First-principles data

Crystal & Symmetry & Case & Method & Remark & Result \\
\hline
LuAl$_{3}$O$_{6}$ (lutetium aluminum oxide) & R3 & - & DFT (LDA) & - & calculated E$_{g}$^dir 5.147 eV \\
Nb-Ru-Co compound NbRuCo & Imma & biaxial ε$_{∥}$ = -1%, (100) plane & DFT-PBEsol & - & atomic volume 13.6 Å^3/atom \\
ordered Ta$_{0.5}$Nb$_{0.5}$C & Pmm2 & - & DFT (LDA) & - & atomic volume 11.1 Å^3/atom \\
Ti-Pt-Al compound TiPtAl$_{2}$ & Fm$\bar{3}$m & - & DFT-PBE & - & atomic volume 15.2 Å^3/atom \\
V-Pt-Ni compound VPtNi & Pmmm & biaxial ε$_{∥}$ = +1.5%, (001) plane & DFT-r2SCAN & - & D(E) averaged from about 0.2 eV below to about 0.2 eV above E$_{F}$ 0.798 states/eV per atom \\
Ti-Mn-Al compound TiMn$_{4}$Al$_{8}$ & I4/mmm & sheared by +6.75% between the [110] and [001] axes & SevenNet-0 (machine-learned potential) & - & strain-induced change in total energy 7.396 meV per atom; tangential stress 2.367 GPa \\
h-BN & P6$_{3}$/mmc & biaxial ε$_{∥}$ = -1.5%, (0001) plane & vdW-DF & - & m$_{e}$* 0.54 m_0 \\
MoW3Se8 & - & sheet & LAK & - & VBM depth below vacuum 5.33 eV \\
ordered Hf$_{0.5}$Ti$_{0.5}$VSi$_{4}$ & Cm & using the HfZr$_{2}$TiSi$_{8}$ cell parameters & DFT-r2SCAN & - & average nearest-neighbor distance ⟨d$_{NN}$⟩ 2.557 Å; average V-site bond length (10 nearest neighbors) 2.749 Å \\
Ba-In compound BaIn$_{2}$ & P4/nmm & - & PET-OMAD-S (machine-learned potential) & - & bulk modulus B$_{0}$ 27 GPa \\
CoPtSi2 & Pm & - & DFT (LDA) & - & D(E) averaged from about 0.4 eV below to about 0.4 eV above E$_{F}$ 0.261 states/eV per atom \\
PbSiBi$_{2}$ & R3m & - & PBE+D3(BJ) & - & ΔH$_{f}$ 0.30 eV atom⁻¹ \\
Ge$_{7}$SeTe$_{6}$ & R3 & - & DFT-PBEsol & - & single-crystal elastic constant C13 24.19 GPa; single-crystal elastic constant C33 48.02 GPa; single-crystal elastic constant C44 34.08 GPa; Poisson's ratio (Voigt–Reuss–Hill average) 0.215; longitudinal acoustic velocity (polycrystalline average) 3.631 km/s; shear sound speed (polycrystalline) 2.187 km/s \\
ordered Ni$_{2}$Si$_{0.5}$Ge$_{0.5}$ & P$\bar{6}$m2 & using the Pd$_{4}$SiGe cell parameters & DFT-PBEsol & - & D(E) averaged from about 0.2 eV below to about 0.2 eV above E$_{F}$ 0.795 states/eV per atom \\
PbHgSe$_{2}$ (lead mercury selenide) & P$\bar{6}$m2 & - & DFT (LDA) & doubtful: it includes the strain energy of another functional's geometry & ΔH$_{f}$ -0.09 eV atom⁻¹ \\
Cd$_{6}$ZnS$_{7}$ (cadmium zinc sulfide) & I$\bar{4}$m2 & - & Stillinger-Weber (force field) & - & bulk modulus B$_{0}$ 64 GPa \\